Simulation summary

We ran r2SCAN+rVV10 with HSE06 band edges on the scheelite-type SrZnF4(112)/orthorhombic YF3(101) heterointerface and found that its valence band lineup (SrZnF4 measured from YF3) is 0.466 eV and its conduction band lineup (SrZnF4 measured from YF3) is -2.19 eV.

When rhombohedral BiFeO3(11-20) with a CsCl-type PrMg(110) overlayer is calculated with r2SCAN+rVV10 with HSE06 band edges (remark: this method failed a lab check: a barrier's change between two metals on one substrate; 4f levels left out), the Schottky barrier height for electrons is 1.06 eV and the Schottky barrier height for holes is 2.32 eV.

When tetragonal CdGeAs2(101) on zinc-blende BN(110) is calculated with r2SCAN+rVV10, the ideal work of separation is 0.373 J m-2, the d_min (film–substrate) is 2.21 Å and the dipole-induced potential shift at the interface is -0.386 eV.

When Ba2Ga3Ge (space group Fmmm) is calculated with r²SCAN, the misfit strain for the best simple lattice match to GaN(0001) is 20.6 %.

We ran r2SCAN+rVV10 with HSE06 band edges on monolayer MgI2 stacked on monolayer MoSi2N4 (remark: this method failed a lab check: barrier for holes) and found that its valence band lineup (MoSi2N4 measured from MgI2) is 0.771 eV.

When Im-3m Cr(100) on I-42m Ag2BaGeS4(001) is calculated with r2SCAN+rVV10 (remark: this method failed a lab check: work of separation), the ideal work of separation is 1.98 J m-2.

We ran r2SCAN+rVV10 on rhombohedral RbNdSe2(10-11) on cubic Si(111), coincidence cell 3 and found that its d_min (film–substrate) is 2.36 Å.

When R-3c AlF3(11-20) on Fd-3m Lu2Ti2O7(110), fit 2 is calculated with r2SCAN+rVV10 with HSE06 band edges, the valence band lineup (AlF3 measured from Lu2Ti2O7) is -3.18 eV and the conduction band lineup (AlF3 measured from Lu2Ti2O7) is 3.30 eV.

We ran r2SCAN+rVV10 on orthorhombic Sc2Se3(001) on rhombohedral RbLaO2(10-14), coincidence cell 3 and found that its ideal work of separation is 0.914 J m-2, its d_min (film–substrate) is 1.95 Å and its dipole-induced potential shift at the interface is 3.06 eV.

We ran r²SCAN on Zr4BN3 (space group Pm-3m) and found that its modulus of rigidity is 160 GPa and its Young modulus is 390 GPa.

We ran r2SCAN+rVV10 on monoclinic Pb2O3(100) on cubic SrTiO3(110) and found that its ideal work of separation is 0.758 J m-2, its d_min (film–substrate) is 2.52 Å and its dipole-induced potential shift at the interface is 0.0399 eV.

We ran r2SCAN+rVV10 on cubic PbSe(100) on B1 MgO(100), coincidence cell 2 and found that its ideal work of separation is 0.438 J m-2, its d_min (film–substrate) is 2.81 Å and its dipole-induced potential shift at the interface is 0.390 eV.

When P63/mmc Er(0001) on I4/mmm Pa(110) is calculated with r2SCAN+rVV10, the ideal work of separation is 2.53 J m-2, the d_min (film–substrate) is 3.05 Å and the contact potential Vc is -0.405 eV.

When Ni2Si on Si(110) is calculated with r2SCAN with HSE06 band edges, the Schottky barrier height for electrons is 0.440 eV and the Schottky barrier height for holes is 0.679 eV. In the lab, Ni2Si on Si shows a Schottky barrier for electrons of 0.75 eV (n-type, highest reported value).

We ran r2SCAN+rVV10 on B2 HoHg(110) on γ-Sr2GeSe4(010) and found that its d_min (film–substrate) is 2.70 Å and its dipole-induced potential shift at the interface is 1.31 eV.

We ran r2SCAN+rVV10 on vacancy-ordered double perovskite Cs2ZrCl6(110) on cuprite Cu2O(110) and found that its ideal work of separation is 0.384 J m-2, its d_min (film–substrate) is 2.15 Å and its dipole-induced potential shift at the interface is -0.469 eV.